1. rhombohedral LaAgTe₂ (R-3m): rev-vdW-DF2 ΔH_f -0.92 eV atom⁻¹
2. tetragonal ZnIr₂Ge (P4/mmm): DFT (PBEsol) calculated energy gap 0.00 eV
3. karelianite (V₂O₃): r2SCAN meta-GGA (remark: doubtful: the cell's symmetry or starting geometry may have kept it from a lower structure; without LO-TO splitting) highest-frequency Γ mode without LO–TO splitting 570 cm-1
4. monoclinic Ga₄CdZnO₈ (C2/m): r2SCAN meta-GGA (remark: doubtful) hole conductivity effective mass (directional harmonic mean) 1.614 m_e